Relaxed structures from a DFT study of these cases:
- an O vacancy with added H near the interface of SiO2 on the polar faces of Al0.25Ga0.75N
- an O vacancy near the interface of SiO2 on the polar faces of Al0.25Ga0.75N

They can include metastable forms and reference structures, such as a clean host or a free molecule. Learned potentials proposed many of the starting structures, and made any amorphous part.

A periodic cell (Al20Ga59H7N75O72Si33, charge +3), relaxed in r2SCAN:
266
Lattice="11.4786 0 0 -0.4415 11.4701 0 0.8757 -0.6175 24.9292" pbc="T T T"
N 2.293 8.822 0.437
N 8.488 7.164 0.49
N 4.618 11.044 0.589
N 9.394 4.141 0.688
N 6.237 4.882 0.744
N 3.289 5.699 0.716
N 0.151 6.431 0.697
N 5.414 7.915 0.677
N 10.744 9.545 0.847
N 7.774 10.307 0.843
N 1.872 0.397 0.863
N 10.364 1.115 0.934
N 7.216 1.887 0.868
N 4.12 2.677 0.943
N 1.023 3.379 0.852
Ga 10.283 7.697 1.224
Ga 4.084 9.278 1.209
Ga 3.734 0.826 1.303
Ga 11.146 4.686 1.334
Ga 8.028 5.396 1.253
Ga 1.91 7.018 1.255
Ga 7.209 8.498 1.3
Al 1.042 10.047 1.273
Ga 6.786 0.066 1.352
Ga 9.005 2.376 1.402
Ga 2.775 3.959 1.422
Al 5.011 6.163 1.373
Al 9.475 10.834 1.434
Al 0.588 1.639 1.453
Ga 5.899 3.154 1.488
N 8.025 5.433 3.247
N 1.959 7 3.25
N 10.262 7.708 3.211
N 4.093 9.211 3.218
N 1.087 9.97 3.199
N 6.762 0.073 3.308
N 3.71 0.838 3.281
N 0.61 1.627 3.326
N 11.157 4.677 3.291
N 4.995 6.203 3.274
N 7.147 8.469 3.255
N 9.431 10.781 3.315
N 8.963 2.387 3.356
N 5.898 3.187 3.407
N 2.796 3.98 3.359
Ga 1.937 0.307 3.874
Ga 10.311 1.104 3.934
Ga 4.109 2.633 3.935
Ga 1.02 3.418 3.941
Ga 9.379 4.192 3.923
Al 6.305 4.96 3.913
Al 3.249 5.736 3.897
Ga 0.154 6.474 3.865
Ga 8.504 7.209 3.886
Al 5.41 7.973 3.86
Al 2.368 8.747 3.876
Ga 10.773 9.486 3.86
Ga 7.65 10.253 3.914
Ga 4.556 11.001 3.911
Ga 7.198 1.856 3.969
N 1.915 0.327 5.829
N 6.305 4.958 5.813
N 3.213 5.747 5.803
N 0.165 6.447 5.847
N 8.506 7.232 5.846
N 5.395 8.014 5.778
N 2.379 8.731 5.811
N 10.754 9.502 5.817
N 10.297 1.096 5.881
N 7.178 1.823 5.918
N 4.097 2.629 5.88
N 0.978 3.427 5.882
N 9.42 4.191 5.886
N 7.606 10.29 5.878
N 4.574 10.996 5.882
Ga 2.773 3.95 6.434
Al 11.167 4.693 6.432
Al 1.909 6.975 6.412
Al 4.117 9.243 6.444
Al 6.739 0.063 6.475
Ga 3.677 0.825 6.481
Ga 0.596 1.605 6.474
Ga 8.963 2.377 6.476
Ga 5.872 3.177 6.475
Ga 8.053 5.454 6.502
Ga 4.989 6.234 6.492
Ga 10.28 7.735 6.458
Ga 7.152 8.488 6.493
Ga 1.033 10.02 6.465
Ga 9.408 10.761 6.457
N 11.166 4.673 8.322
N 1.91 6.949 8.32
N 6.73 0.075 8.377
N 0.619 1.561 8.434
N 8.96 2.355 8.435
N 5.836 3.211 8.438
N 2.802 3.909 8.373
N 10.245 7.767 8.417
N 4.15 9.218 8.36
N 1.033 10.086 8.442
N 9.414 10.745 8.403
N 3.639 0.868 8.45
N 8.011 5.431 8.464
N 5.04 6.223 8.49
N 7.11 8.457 8.464
Al 4.089 2.657 8.941
Ga 0.105 6.471 8.924
Ga 2.356 8.75 8.915
Ga 10.308 1.046 9.004
Ga 7.141 1.874 8.978
Ga 1.027 3.393 8.98
Ga 9.405 4.182 8.969
Ga 3.257 5.673 9.024
Ga 7.634 10.254 9.017
Ga 4.528 11.017 9.031
Al 1.926 0.354 9.077
Al 6.297 4.933 9.131
Ga 8.489 7.223 9.113
Al 5.387 7.986 9.137
Ga 10.752 9.523 9.119
N 4.056 2.708 10.787
N 2.329 8.678 10.849
N 0.991 3.34 10.904
N 9.429 4.098 10.909
N 0.125 6.503 10.855
N 7.655 10.254 10.921
N 10.268 1.078 10.969
N 7.2 1.883 10.956
N 3.185 5.709 11.022
N 4.494 11.008 11.03
N 1.922 0.399 11.065
N 6.306 4.904 11.1
N 8.5 7.206 11.074
N 5.288 8.048 11.106
N 10.79 9.564 11.121
Al 8.958 2.349 11.204
Al 1.858 6.947 11.185
Ga 11.213 4.684 11.447
Ga 6.754 0.067 11.529
Ga 3.765 0.985 11.533
Al 0.522 1.631 11.555
Ga 5.782 3.074 11.593
Ga 2.729 3.891 11.636
Ga 1.154 10.026 11.601
Ga 8.131 5.378 11.691
Ga 7.137 8.506 11.668
Al 3.91 9.311 11.66
Ga 9.36 10.773 11.734
Ga 4.96 6.206 11.805
Ga 10.296 7.731 11.75
O 5.084 1.982 13.045
O 2.629 9.761 13.088
O 11.641 1.699 13.249
H 2.732 3.743 13.163
O 11.459 5.084 13.201
O 7.023 0.016 13.295
H 10.43 7.745 13.288
O 8.759 5.015 13.38
O 7.184 8.833 13.455
O 5.069 6.018 13.624
O 9.034 10.744 13.593
H 9.085 1.763 13.691
Si 7.476 10.328 14.008
Si 10.171 5.065 14.132
Si 10.444 1.854 14.267
O 3.411 7.762 14.533
Si 5.239 2.295 14.655
Si 3.034 9.321 14.657
O 6.41 3.449 14.757
O 4.368 10.189 14.837
O 10.357 3.533 14.902
Si 4.237 6.422 14.951
O 3.767 2.769 15.142
O 3.076 5.313 15.246
O 10.25 6.169 15.303
O 6.903 10.447 15.537
O 5.678 1.07 15.593
O 10.907 1.435 15.772
O 7.787 5.625 15.834
O 1.943 9.513 15.819
Si 5.381 10.948 15.848
O 1.266 3.428 15.888
Si 2.841 3.856 15.891
Si 7.13 4.134 16.049
Si 11.277 2.968 16.261
Si 9.039 6.585 16.304
O 5.101 6.652 16.34
O 8.831 8.202 16.392
O 11.005 9.687 16.647
O 8.22 3.104 16.672
O 5.974 4.345 17.156
Si 1.038 9.393 17.174
Si 9.549 9.372 17.295
O 4.857 10.575 17.324
O 3.205 3.864 17.432
O 8.642 10.7 17.546
O 10.611 3.337 17.657
Si 5.629 5.846 17.684
O 9.483 6.129 17.786
O 1.107 7.932 17.916
Si 9.034 3.038 18.088
O 1.537 10.53 18.234
O 6.962 6.376 18.483
O 8.957 1.583 18.74
Si 3.227 4.676 18.811
O 4.466 5.724 18.79
O 9.887 8.878 18.808
Si 5.393 -0.423 18.873
Si 8.513 0.031 18.861
O 1.891 5.568 18.989
Si 8.421 5.802 18.968
O 6.934 -0.026 19.066
O 4.524 0.937 19.099
O 8.468 4.172 19.098
Si 1.417 7.088 19.293
Si 1.725 -0.354 19.74
O 4.493 9.785 19.808
O 2.102 1.215 19.894
O 3.438 3.475 19.857
O 2.623 7.869 20.033
Si 3.588 1.878 20.052
Si 9.974 9.832 20.132
O 11.226 10.846 20.121
O 8.69 10.798 20.185
O 8.929 6.489 20.326
O 11.606 6.896 20.279
Si 3.3 9.161 20.726
O 2.195 10.342 20.832
Si 10.22 7.138 21.068
O 10.052 8.735 21.302
O 4.288 1.853 21.508
O 5.881 -0.225 22.075
O 3.663 8.713 22.261
Si 5.221 1.148 22.578
O 10.146 6.475 22.584
O 6.146 8.62 23.149
O 5.354 4.155 23.223
O 1.584 7.282 23.212
O 11.495 4.241 23.285
O 2.752 4.664 23.343
O 10.18 1.89 23.399
O 6.403 1.965 23.352
O 8.801 4.101 23.363
O 7.41 6.226 23.394
O 1.554 0.878 23.505
O 4.7 6.567 23.508
Si 2.694 8.377 23.539
Ga 6.019 10.35 23.542
O 8.201 -0.568 23.572
O 8.719 8.317 23.56
O 10.341 10.331 23.631
O 4.147 0.566 23.715
Ga 7.046 3.771 23.724
Ga 1.191 5.554 23.66
Si 8.97 6.734 23.673
O 1.953 9.837 23.682
Si 10.216 3.44 23.795
Si 4.196 5.051 23.847
Si 6.158 7.216 23.826
Ga 11.285 0.576 23.866
Si 2.704 -0.086 24.029
Si 8.862 9.842 23.997
H 8.076 1.235 24.771
H 1.924 2.75 24.755
H 11.564 9.025 24.754
H 5.085 2.107 24.859

A periodic cell (Al20Ga59H7N75O72Si33, net moment 1 μB), relaxed in r2SCAN:
266
Lattice="11.4786 0 0 -0.4415 11.4701 0 0.8757 -0.6175 24.9292" pbc="T T T"
N 2.267 8.839 0.432
N 8.466 7.178 0.484
N 4.592 11.057 0.57
N 9.371 4.155 0.669
N 6.213 4.894 0.734
N 3.265 5.717 0.704
N 0.128 6.445 0.684
N 5.395 7.929 0.668
N 1.002 3.394 0.833
N 10.722 9.562 0.825
N 7.752 10.319 0.819
N 1.839 0.409 0.854
N 10.341 1.134 0.913
N 7.192 1.902 0.854
N 4.1 2.701 0.948
Ga 8.001 5.406 1.242
Ga 1.889 7.03 1.248
Ga 10.263 7.712 1.217
Ga 4.063 9.295 1.199
Ga 6.761 0.082 1.331
Ga 3.709 0.848 1.286
Ga 11.122 4.699 1.322
Ga 7.188 8.514 1.293
Al 1.017 10.063 1.27
Al 0.56 1.657 1.444
Ga 8.979 2.392 1.389
Ga 2.751 3.978 1.416
Al 4.989 6.173 1.362
Al 9.452 10.855 1.414
Ga 5.879 3.169 1.488
N 7.998 5.451 3.228
N 1.938 7.017 3.233
N 10.24 7.724 3.194
N 7.122 8.488 3.239
N 4.071 9.228 3.2
N 1.065 9.986 3.183
N 6.737 0.093 3.283
N 3.689 0.858 3.263
N 0.591 1.651 3.306
N 8.937 2.411 3.332
N 2.771 4.004 3.348
N 11.134 4.694 3.268
N 4.971 6.222 3.262
N 9.407 10.8 3.288
N 5.873 3.21 3.4
Al 5.386 7.992 3.849
Ga 10.744 9.506 3.842
Ga 1.913 0.332 3.858
Ga 10.287 1.13 3.908
Ga 4.084 2.656 3.927
Ga 0.995 3.442 3.932
Ga 9.356 4.214 3.908
Al 6.282 4.981 3.907
Al 3.226 5.755 3.894
Ga 0.132 6.487 3.854
Ga 8.478 7.225 3.87
Al 2.346 8.764 3.861
Ga 7.623 10.278 3.893
Ga 4.534 11.024 3.897
Ga 7.174 1.878 3.95
N 1.896 0.347 5.803
N 10.275 1.125 5.843
N 6.282 4.98 5.803
N 3.193 5.768 5.796
N 0.153 6.459 5.827
N 8.478 7.248 5.82
N 5.37 8.033 5.762
N 2.365 8.745 5.782
N 10.73 9.519 5.787
N 7.578 10.316 5.848
N 7.152 1.848 5.889
N 4.073 2.655 5.869
N 0.957 3.454 5.865
N 9.403 4.222 5.859
N 4.553 11.013 5.864
Ga 0.575 1.63 6.447
Ga 8.941 2.408 6.441
Ga 2.747 3.972 6.439
Al 11.146 4.71 6.432
Al 1.891 6.999 6.412
Ga 10.26 7.743 6.423
Al 4.093 9.259 6.439
Ga 1.018 10.031 6.43
Ga 9.386 10.791 6.415
Al 6.719 0.094 6.454
Ga 3.655 0.847 6.463
Ga 5.853 3.194 6.471
Ga 8.037 5.47 6.497
Ga 4.968 6.255 6.492
Ga 7.133 8.511 6.468
N 6.71 0.121 8.348
N 11.144 4.687 8.318
N 1.894 6.986 8.314
N 9.38 10.79 8.349
N 3.619 0.891 8.421
N 0.598 1.59 8.393
N 8.933 2.4 8.376
N 5.818 3.233 8.431
N 2.779 3.936 8.377
N 10.224 7.76 8.36
N 7.09 8.485 8.431
N 4.128 9.236 8.352
N 1.013 10.092 8.381
N 7.989 5.445 8.453
N 5.018 6.249 8.488
Ga 10.27 1.109 8.939
Al 4.07 2.683 8.934
Ga 0.088 6.489 8.921
Al 1.892 0.355 9.02
Ga 7.15 1.913 8.99
Ga 1 3.412 8.997
Ga 9.383 4.192 8.989
Ga 3.226 5.708 9.035
Ga 2.327 8.789 8.966
Ga 10.718 9.531 9.011
Ga 7.6 10.289 8.959
Ga 4.516 11.041 9.001
Al 6.275 4.955 9.127
Ga 8.47 7.245 9.078
Al 5.379 8.014 9.133
N 4.047 2.717 10.782
N 0.119 6.52 10.841
N 1.895 0.398 10.937
N 10.254 1.135 10.89
N 0.964 3.353 10.933
N 9.409 4.117 10.928
N 2.311 8.739 10.901
N 10.684 9.551 10.944
N 7.608 10.309 10.876
N 7.217 1.923 10.962
N 3.157 5.742 11.03
N 8.478 7.229 11.02
N 4.494 11.032 10.986
N 6.278 4.927 11.091
N 5.325 8.076 11.108
Al 1.836 7.004 11.217
Ga 3.689 0.956 11.379
Al 8.969 2.382 11.381
Ga 9.362 10.806 11.43
Ga 6.723 0.12 11.512
Al 0.54 1.596 11.49
Ga 11.191 4.717 11.481
Ga 5.769 3.09 11.598
Ga 7.177 8.546 11.647
Ga 2.716 3.903 11.652
Ga 8.113 5.42 11.667
Ga 10.271 7.766 11.695
Al 3.935 9.328 11.685
Ga 0.99 10.045 11.75
Ga 4.942 6.233 11.789
O 5.16 2.046 13.065
O 11.712 1.269 13.172
H 2.755 3.746 13.169
O 11.393 5.158 13.226
H 10.427 7.838 13.216
O 7.028 0.009 13.277
H 9.313 2.059 13.309
O 3.178 9.616 13.258
O 8.691 5.196 13.375
O 7.569 8.961 13.402
O 5.015 6.086 13.618
O 9.15 11.094 13.654
Si 10.353 1.077 13.965
Si 7.561 10.443 14.002
Si 10.097 5.216 14.165
Si 5.278 2.229 14.678
Si 3.226 9.187 14.826
O 6.45 3.373 14.875
O 3.283 7.587 14.901
Si 4.224 6.284 15.012
O 10.188 3.891 15.104
O 3.793 2.6 15.214
O 3.121 5.108 15.236
O 10.14 6.483 15.199
O 4.631 9.807 15.282
O 5.683 0.933 15.539
O 10.608 1.427 15.509
O 7.125 10.539 15.555
O 1.211 3.181 15.671
Si 2.76 3.663 15.847
O 1.984 9.581 15.826
Si 11.123 2.933 15.989
O 7.85 5.511 15.975
Si 5.578 10.891 15.978
Si 7.202 4.004 16.169
O 5.197 6.453 16.34
Si 9.026 6.624 16.346
O 8.726 8.226 16.576
O 10.973 9.689 16.697
O 8.232 2.927 16.803
Si 1.05 9.419 17.156
O 6.04 4.185 17.286
O 3.006 3.749 17.423
Si 9.535 9.374 17.418
O 5.27 10.682 17.528
O 10.716 3.093 17.553
Si 5.692 5.708 17.719
O 9.572 6.146 17.795
O 8.615 10.682 17.756
O 1.129 7.962 17.924
Si 9.188 2.934 18.126
O 1.533 10.561 18.229
O 7.016 6.244 18.546
O 4.453 5.636 18.74
Si 3.188 4.618 18.754
O 9.1 1.556 18.938
O 9.969 8.88 18.905
O 1.901 5.572 18.954
Si 8.53 5.75 18.975
Si 5.549 -0.385 19.073
Si 8.588 0.037 19.103
O 8.689 4.134 19.11
O 4.581 0.917 19.198
Si 1.456 7.092 19.279
O 7.034 0.074 19.468
Si 1.784 -0.346 19.747
O 3.456 3.469 19.844
O 2.15 1.219 19.93
O 4.583 9.744 19.852
O 2.676 7.862 20.012
Si 3.63 1.888 20.107
Si 10.084 9.811 20.24
O 11.303 10.854 20.189
O 8.999 6.481 20.331
O 11.671 6.858 20.297
O 8.794 10.753 20.383
Si 3.357 9.141 20.735
O 2.27 10.335 20.807
Si 10.29 7.101 21.097
O 10.201 8.693 21.377
O 4.318 1.926 21.562
O 5.754 -0.25 22.094
O 3.663 8.677 22.269
Si 5.231 1.164 22.625
O 10.155 6.443 22.608
O 6.164 8.629 23.135
O 5.334 4.173 23.224
O 1.549 7.308 23.214
O 11.483 4.242 23.274
O 2.737 4.705 23.321
O 6.439 1.929 23.395
O 10.164 1.908 23.366
O 8.766 4.104 23.359
O 7.402 6.252 23.382
O 8.18 -0.565 23.547
O 1.528 0.883 23.477
O 4.679 6.599 23.517
O 8.743 8.327 23.532
Si 2.678 8.385 23.542
Ga 5.997 10.36 23.517
O 1.969 9.864 23.649
O 10.318 10.355 23.604
Ga 7.007 3.718 23.721
Ga 1.168 5.569 23.659
Si 8.959 6.742 23.671
O 4.111 0.645 23.758
Si 10.19 3.453 23.78
Si 4.188 5.071 23.829
Si 6.145 7.229 23.818
Ga 11.261 0.597 23.862
Si 2.687 -0.058 24.024
Si 8.845 9.855 23.975
H 1.908 2.766 24.736
H 11.545 9.038 24.733
H 8.025 1.26 24.757
H 5.071 2.137 24.865

A periodic cell (Al20Ga59H7N75O72Si33, charge -1), relaxed in r2SCAN:
266
Lattice="11.4786 0 0 -0.4415 11.4701 0 0.8757 -0.6175 24.9292" pbc="T T T"
N 2.257 8.846 0.415
N 8.453 7.188 0.489
N 4.582 11.059 0.556
N 9.357 4.161 0.651
N 6.202 4.897 0.715
N 3.256 5.721 0.684
N 0.115 6.45 0.665
N 5.387 7.932 0.655
N 1.827 0.413 0.838
N 7.178 1.907 0.838
N 0.989 3.398 0.816
N 10.71 9.567 0.811
N 7.74 10.325 0.806
N 10.329 1.14 0.9
N 4.086 2.703 0.926
Ga 7.988 5.409 1.237
Ga 1.877 7.033 1.233
Ga 10.252 7.717 1.213
Ga 4.053 9.297 1.19
Ga 6.748 0.088 1.325
Ga 3.697 0.851 1.276
Ga 11.109 4.703 1.309
Al 4.977 6.176 1.35
Ga 7.174 8.521 1.293
Al 1.005 10.067 1.261
Al 0.548 1.662 1.435
Ga 8.965 2.397 1.379
Ga 2.74 3.981 1.401
Al 9.44 10.859 1.404
Ga 5.863 3.173 1.477
N 3.674 0.86 3.247
N 7.981 5.451 3.216
N 4.957 6.222 3.246
N 1.924 7.016 3.213
N 10.224 7.725 3.18
N 7.106 8.491 3.231
N 4.056 9.229 3.183
N 1.049 9.988 3.167
N 6.721 0.096 3.27
N 0.575 1.654 3.293
N 8.918 2.414 3.317
N 2.756 4.004 3.329
N 11.117 4.696 3.25
N 9.39 10.803 3.272
N 5.855 3.212 3.385
Ga 0.116 6.487 3.847
Al 5.369 7.992 3.844
Al 2.33 8.763 3.85
Ga 10.727 9.508 3.834
Ga 1.898 0.334 3.853
Ga 10.269 1.132 3.899
Ga 7.155 1.881 3.947
Ga 4.067 2.657 3.925
Ga 0.98 3.446 3.925
Ga 9.341 4.216 3.903
Al 6.265 4.981 3.903
Al 3.21 5.754 3.884
Ga 8.462 7.226 3.865
Ga 7.607 10.282 3.89
Ga 4.516 11.026 3.89
N 5.351 8.028 5.747
N 1.876 0.348 5.788
N 10.251 1.125 5.825
N 9.385 4.223 5.846
N 6.264 4.976 5.794
N 3.175 5.762 5.779
N 0.134 6.457 5.808
N 8.46 7.245 5.807
N 2.346 8.741 5.76
N 10.706 9.518 5.769
N 7.555 10.317 5.836
N 4.532 11.012 5.848
N 7.129 1.848 5.88
N 4.052 2.653 5.86
N 0.94 3.459 5.851
Ga 0.551 1.632 6.434
Ga 8.919 2.409 6.438
Ga 2.728 3.971 6.447
Al 11.127 4.712 6.433
Al 1.873 6.995 6.402
Ga 10.243 7.742 6.421
Al 4.072 9.256 6.43
Ga 0.995 10.027 6.421
Ga 9.366 10.79 6.413
Al 6.694 0.092 6.452
Ga 3.634 0.843 6.469
Ga 5.83 3.195 6.479
Ga 8.017 5.468 6.499
Ga 4.946 6.25 6.492
Ga 7.114 8.509 6.462
N 6.676 0.117 8.341
N 11.119 4.685 8.313
N 1.874 6.973 8.285
N 10.207 7.753 8.346
N 4.112 9.229 8.328
N 0.984 10.086 8.349
N 9.354 10.789 8.338
N 3.596 0.883 8.421
N 0.561 1.596 8.364
N 8.904 2.404 8.364
N 5.792 3.232 8.433
N 2.761 3.931 8.381
N 7.967 5.441 8.449
N 7.074 8.48 8.412
N 4.994 6.238 8.476
Ga 10.241 1.11 8.928
Ga 0.079 6.491 8.924
Al 1.841 0.346 9.012
Ga 7.125 1.907 8.99
Al 4.047 2.676 8.953
Ga 0.976 3.407 8.998
Ga 9.36 4.191 9
Ga 2.298 8.785 8.97
Ga 10.705 9.525 9.028
Ga 7.572 10.287 8.952
Ga 4.487 11.017 9.01
Al 6.253 4.958 9.14
Ga 3.198 5.714 9.053
Ga 8.455 7.244 9.078
Al 5.361 8.003 9.117
N 4.04 2.689 10.807
N 11.587 6.523 10.838
N 2.32 8.708 10.845
N 1.824 0.451 10.873
N 10.212 1.136 10.874
N 7.191 1.915 10.945
N 0.935 3.367 10.926
N 9.384 4.113 10.943
N 10.622 9.531 10.93
N 7.555 10.317 10.866
N 3.139 5.727 11.049
N 8.454 7.219 11.012
N 4.446 10.993 11.018
N 6.262 4.933 11.106
N 5.339 8.044 11.063
Al 1.827 7.025 11.248
Ga 3.59 0.904 11.282
Al 8.936 2.373 11.392
Ga 9.331 10.794 11.369
Ga 6.673 0.121 11.521
Al 0.504 1.602 11.469
Ga 11.177 4.73 11.479
Ga 5.763 3.096 11.602
Ga 7.16 8.543 11.631
Ga 2.693 3.888 11.659
Ga 8.102 5.427 11.69
Ga 10.251 7.779 11.681
Al 3.907 9.219 11.655
Ga 4.921 6.244 11.812
Ga 0.913 10.044 12.117
O 5.308 2.172 13.139
O 11.651 1.321 13.152
H 2.725 3.729 13.179
O 11.421 5.167 13.224
H 10.361 7.786 13.207
O 7.018 0.045 13.279
H 9.26 2.047 13.334
O 3.31 8.955 13.278
O 8.721 5.247 13.399
O 7.532 8.978 13.386
O 4.999 6.208 13.659
O 9.105 11.101 13.765
Si 10.327 1.078 13.988
Si 7.513 10.45 14.011
Si 10.136 5.237 14.174
Si 5.379 2.384 14.728
Si 3.278 9.154 14.875
O 6.512 3.548 14.961
O 10.236 3.904 15.107
Si 4.383 6.328 15.143
O 4.277 10.405 15.064
O 3.873 2.747 15.207
O 10.221 6.48 15.241
O 3.129 5.273 15.271
O 10.677 1.445 15.515
O 3.804 7.783 15.511
O 6.949 10.469 15.535
O 1.277 3.258 15.648
O 5.864 1.167 15.678
Si 2.81 3.784 15.825
O 1.913 9.431 15.758
Si 5.465 11.047 15.926
Si 11.198 2.951 15.968
O 7.991 5.458 16.103
Si 7.322 3.972 16.284
O 5.43 6.165 16.401
Si 9.126 6.603 16.406
O 8.732 8.187 16.585
O 10.969 9.647 16.698
O 8.372 2.855 16.803
Si 1.046 9.362 17.124
O 3.085 3.814 17.402
Si 9.535 9.344 17.407
O 5.123 10.643 17.446
O 6.259 4.042 17.519
O 10.84 3.075 17.554
O 8.631 10.669 17.703
Si 5.833 5.569 17.857
O 9.696 6.186 17.868
O 1.119 7.939 17.955
Si 9.319 2.889 18.129
O 1.549 10.528 18.172
O 7.127 6.186 18.667
Si 3.238 4.619 18.769
O 4.55 5.579 18.826
O 9.198 1.513 18.949
O 9.936 8.845 18.902
Si 5.528 -0.391 18.993
Si 8.604 0.019 19.049
O 1.957 5.576 18.968
Si 8.66 5.713 19.027
O 8.847 4.099 19.115
O 4.581 0.92 19.166
O 7.032 0.079 19.315
Si 1.503 7.088 19.298
Si 1.774 -0.379 19.687
O 3.423 3.438 19.837
O 4.601 9.767 19.843
O 2.142 1.183 19.887
O 2.748 7.848 19.994
Si 3.615 1.861 20.081
O 11.283 10.839 20.116
Si 10.068 9.792 20.217
O 8.758 10.712 20.347
O 9.104 6.417 20.405
O 11.753 6.863 20.362
Si 3.379 9.149 20.718
O 2.247 10.302 20.761
Si 10.366 7.104 21.147
O 10.233 8.7 21.376
O 4.295 1.897 21.54
O 5.767 -0.25 22.075
O 3.668 8.705 22.263
Si 5.224 1.156 22.604
O 10.219 6.478 22.675
O 6.168 8.632 23.121
O 5.327 4.18 23.202
O 1.559 7.31 23.192
O 8.759 4.104 23.333
O 11.484 4.229 23.258
O 2.73 4.718 23.302
O 6.425 1.935 23.372
O 10.153 1.908 23.35
O 7.413 6.262 23.373
O 8.172 -0.556 23.534
O 1.521 0.89 23.461
O 4.682 6.604 23.498
O 8.74 8.339 23.516
Si 2.674 8.397 23.528
Ga 5.989 10.362 23.509
Ga 1.155 5.574 23.643
O 1.949 9.868 23.629
O 10.309 10.366 23.591
O 4.107 0.63 23.736
Ga 6.999 3.723 23.705
Si 8.966 6.76 23.681
Si 10.181 3.455 23.764
Si 4.182 5.079 23.811
Si 6.148 7.233 23.807
Ga 11.255 0.605 23.854
Si 2.676 -0.056 24.009
Si 8.836 9.866 23.965
H 8.013 1.262 24.742
H 1.892 2.769 24.72
H 11.535 9.04 24.719
H 5.059 2.137 24.844
